First-principles data

According to r²SCAN, Nb-site vacancy in a-NbN (mean of the per-site values) (remark: not checked against measurements; a learned potential made the glass; sites were chosen for an easy hop of the host's atom) has a barrier for a neighbouring Nb atom to hop in of 1.42 eV. According to RPBE on r²SCAN geometries, Nb-site vacancy in a-Ni60Nb40 (mean of the per-site values) (remark: not checked against measurements; a learned potential made the glass; only 2 sites gave a value; sites were chosen for an easy hop of the host's atom) has a barrier for a neighbouring Nb atom to hop in of 0.84 eV.